DFT results

first-formed intermediate en route to Si-N bond rupture when H3PO4 attacks Si(OH)3-NHSi(OH)3 (a cluster representing silicon nitride) in water, 3 further explicit waters, etchant at 1 mol/L, associative path; at this point: adduct by B3LYP-D4/C-PCM => Si-N distance (bond to the leaving group) 2.033 Å
MgO (Fm-3m), Li on Mg's site, charge 0, spin 1/2, about C4v symmetry, nucleus: Mg with 6 O at 2.06 to 2.14 Å, 2.14 Å from the atom with the most spin, mean of 4 alike by HSE06 (remark: HSE06, which gave the structure, may spread the hole too far; the isotropic part lacks core polarization) => principal ²⁵Mg hyperfine value (smallest in size) 1.84 MHz, principal ²⁵Mg hyperfine value (middle in size) 2.39 MHz, principal ²⁵Mg hyperfine value (largest in size) 2.40 MHz
clean Ru(0001), band of the torsion of CH3 bonded to three Ru (mixed with the rock of CH3 bonded to three Ru; 3 modes per cell) at the reacting site after the step AlMe2* → AlMe* + Me* (earlier: AlMe3 monomer dissociates at its bond to Me), 1.0 nm² cell by r2SCAN+rVV10 (remark: not checked against measurements; one Me had left the Al atom beforehand, which the equation doesn't show; the product may have lower forms) => infrared intensity (per cell, field normal to the surface) 0.0 km/mol
interstitial H in amorphous In-Sn-Zn oxide (In:Sn:Zn = 3:1:2), mean over 4 sites with 1 In + 1 Zn around the site, Fermi level at the conduction band minimum, against ½H2 by HSE06 (remark: a learned potential made the glass; not checked against measurements) => formation energy (charge -1, counting only the hydride at -1) 1.37 eV